| Formula | Symmetry | System | Functional | Remark | Result |
|---|---|---|---|---|---|
| reaction MoCl4(g) + 2 H2O(g) → Mo(s) + O2(g) + 4 HCl(g) | - | - | RPBE//rev-vdW-DF2 | this method missed its lab check, putting depositions too far uphill | electronic reaction energy 5.41 eV; reaction free energy with each gas at 1 bar (200 °C) 3.97 eV; reaction free energy with each gas at 1 bar (300 °C) 3.74 eV; reaction free energy with each gas at 1 bar (400 °C) 3.51 eV |
| amorphous hydrogenated silicon carbonitride (a-SiCN:H) containing 39 at.% hydrogen (Si₃₆N₂₂C₂₈H₅₄ model) | - | one triplet O2 molecule, at one cell's lowest site, centred 2.69 Å from the nearest atom of the undisturbed glass, closest contact O to H 2.53 Å | r2SCAN+rVV10 | not checked against measurements; the glass is a bond-switching model; the search can miss sites where the gas takes an electron or reacts | solution energy (from the free gas, negative if bound) -0.28 eV; zero-point correction to the solution energy 0.02 eV |
| isolated system of one neutral cobalt atom and one neutral thallium atom | - | lowest electronic state found, relative to the separate atoms | scalar-relativistic PBE0 | not checked against measurements | interaction energy (0.35 Å apart) 7766.2 eV; interaction energy (0.4 Å apart) 5294.0 eV; interaction energy (0.45 Å apart) 3737.6 eV; interaction energy (0.5 Å apart) 2699.7 eV; interaction energy (0.6 Å apart) 1439.1 eV; interaction energy (0.7 Å apart) 797.2 eV |
| gas-phase dissociative electron attachment e⁻ + Ga(NHMe) → Ga + NHMe⁻ | - | - | CCSD(T)//ωB97X-D3(BJ) | not checked against measurements | thermochemical threshold energy at 0 K 2.95 eV |
| cleavage of hydrogen from surface-bound CHCHCHC, with CCHCHC and H both staying adsorbed, on C54-TiSi₂(111) terminated by silicon | - | - | optB88-vdW//rev-vdW-DF2 | the same calculation in rev-vdW-DF2 missed its lab check; the surface itself rearranges | activation barrier from the adsorbed reactant 1.22 eV |
| molybdenum phosphide (MoP) | P6̄m2, No. 187 | substrate-free layer, 0.8 nm thick, parallel to the (0001) plane, 5 atomic layers, both faces Mo-terminated, with 5.5 Cl atoms/nm² adsorbed in an ordered layer on the top face, 300 K, current along [1-100] | DFT-r2SCAN | not checked against measurements; the adsorbed atoms are so close that they probably repel and overlap | ballistic conductance per width 7.00 G₀/nm; ballistic conductance per cross-sectional area 0.682 ×10¹⁵ S/m²; ratio to the bulk's ballistic conductance per area 1.15; ratio to the bulk's conductivity (at the same constant relaxation time) 0.456 |
| solid Ga(C7H9N)Cl3 (C7H9N has SMILES Cc1cncc(C)c1) | - | molecular crystal, space group P-1, 2 formula units per primitive cell | rev-vdW-DF2 | - | mean Ga-Cl bond length 2.182 Å; mean Ga-N bond length 1.984 Å; shortest intermolecular Cl-H contact 2.81 Å; shortest intermolecular Cl-C contact 3.40 Å; shortest intermolecular C-H contact 2.86 Å; shortest intermolecular Ga-Cl contact 4.16 Å |
| gaseous ReF4⁻ | - | anion of: rhenium tetrafluoride | ωB97M-V//ωB97X-D3(BJ) | a ground state's spin is unsure | ground-state spin multiplicity 3 |